Computed values

Within DFT-PBEsol, ordered Ca0.5Sr0.5O2 in I422, no. 97 is found to have an atomic volume of 12 Å^3/atom. Within PET-OMat-S (machine-learned potential), V5C2N3 in R-3m is found to have an atomic volume of 9 Å^3/atom. chalcopyrite CdSnSb2 (+0.75% biaxial strain in the (001) plane) was studied in optB88-vdW, where its atomic volume equals 37 Å^3/atom. Fe2Ni in I4/mmm, no. 139 was studied in DFT-PBEsol, where its atomic volume equals 11 Å^3/atom. ordered Mg0.25Zn0.75O in Amm2, no. 38 (-1.6% uniaxial strain along [010]) was studied in DFT-r2SCAN, where its atomic volume equals 12 Å^3/atom. Within DFT-PBEsol, B8N7P in Pm (+1.6% uniaxial strain along [010]) is found to have an atomic volume of 7 Å^3/atom. Within DFT-PBEsol, ordered RbTa0.5Nb0.5O3 in Fm-3m, no. 225 is found to have an atomic volume of 13 Å^3/atom. AgCrSeTe in R3m, no. 160 (+3% biaxial strain in the (0001) plane) was studied in DFT-PBEsol, where its atomic volume equals 23 Å^3/atom. Within DFT (LDA), Cd3Sn2ZnO6 in P4mm is found to have an atomic volume of 15 Å^3/atom. TiNbAlC in P-3m1, no. 164 (+3.6% uniaxial strain along [0001]) was studied in PET-OMAD-S (machine-learned potential), where its atomic volume equals 14 Å^3/atom. Within DFT-r2SCAN, Li3Al2 in R-3m, no. 166 is found to have an atomic volume of 16 Å^3/atom. Within DFT-PBE, FeCrO3 in R32, no. 155 is found to have an atomic volume of 10 Å^3/atom. Within SevenNet-l3i5 (machine-learned potential), Fe5Co2Pt2Ni in P4/mmm (-2% uniaxial strain along [110]) (remark: doubtful: it relaxed to a cell whose proportions differ from the given one's by over 8%) is found to have an atomic volume of 12 Å^3/atom. Within revPBE, HfSn3O8 in P-42m, no. 111 is found to have an atomic volume of 12 Å^3/atom. RbGaCuAs2 in P-4m2, no. 115 (at 2 GPa) was studied in DFT-PBE, where its atomic volume equals 26 Å^3/atom. Within PET-OMAD-S (machine-learned potential), NaSnP in P63mc, no. 186 (+2% biaxial strain in the (10-10) plane) is found to have an atomic volume of 26 Å^3/atom.